Simulation summary

Q: What does r²SCAN give for the (010) surface of Er2Co2Sn [Cmmm]?
A: The adsorption energy of whole H2 in r2SCAN is -0.11 eV.

Q: What does r²SCAN give for the (0001) surface of Nb2C [P-3m1]?
A: The adsorption energy of whole H2 in r2SCAN is -0.62 eV.

Q: What does r²SCAN give for the (102) surface of BeZn3Se4 [I-42m]?
A: The adsorption energy of whole H2 in r2SCAN is -0.06 eV.

Task: estimate the r²SCAN result for the (10-11) surface of ordered Hf0.5Zr0.5 [P-6m2].
Answer: adsorption energy of whole H2 in r2SCAN -0.48 eV